In₄AsPO₁₀ in P1 by DFT (LDA) => enthalpy of mixing ΔH_mix from the P-1 end members In₂PO₅ and In₂AsO₅ 3.592 meV per atom